Computed values

| crystal | case | theory | remark | mean Bader charge on the bonded F neighbors before the kick [e] | mean Bader charge on the bonded Ga neighbors before the kick [e] | mean Bader charge on the bonded O neighbors before the kick [e] |
|---|---|---|---|---|---|---|
| a-InGaZnO4, initially bare, with O swapped for 2 F at 7.7 nm⁻² | recoil ejection of ZnF from the surface, kick along the outward normal to the group ZnF as a whole with ligands that it shared with its neighbours, which has 1 Zn-O, 3 Zn-F and 1 F-Ga bonds to the surface and whose Zn lies 1.01 Å below the highest atom, 1.16 nm² cell at 0 K | r2SCAN | a learned potential made the glass | -0.74 | 2.02 | -1.25 |